Computed values

| Compound | System | Theory | Remark | Energy of adsorption before reaction (negative = favourable) [eV] | Energy of reaction for infinitely separated reactants and products [eV] | ΔE (separated reactants → adsorbed products) [eV] | E_des of the gaseous product [eV] |
|---|---|---|---|---|---|---|---|
| hydroxylated (101) face of α-cristobalite (SiO₂) bearing 4.9 Q³ silanols per nm² | etch step (*CH2)SiF(CH3)2 + HF(g) → *CH3 + SiF2(CH3)2(g) (HF breaking the last Si-C back bond), 1.63 nm² cell | HSE06-D3(BJ)//r2SCAN+rVV10 | not checked against measurements | -0.32 | -1.00 | -1.43 | 0.43 |